{"formula": "hydroxylated monoclinic HfO2(-111), with 2.3 terminal OH and 2.3 bridging OH per nm²", "case": "reaction [C6H5N]H* + Ru(EtCp)2 → [C6H5N]Ru(EtCp)* + EtCpH (Ru(EtCp)2 = bis(ethylcyclopentadienyl)ruthenium) at a full inhibitor layer of aniline (bound by aniline + OH* → C6H6N* + H2O; 4.6 per nm²), 1.31 nm² cell, gas at 10 Pa", "xc": "transition-state theory on r2SCAN+rVV10", "remark": "not checked against measurements; from a constrained structure, not a true saddle; the final products' energy is unknown; with estimated vibrations", "log10 of the site-normalised net rate (s⁻¹) at 150 °C, parallel reactions not considered": -118.7, "log10 of the site-normalised net rate (s⁻¹) at 250 °C, parallel reactions not considered": -96.2, "log10 of the site-normalised net rate (s⁻¹) at 350 °C, parallel reactions not considered": -81.0}